PbGe2I6 (R-3m) by HSE06+D3 -> atomic volume 36 Å³ per atom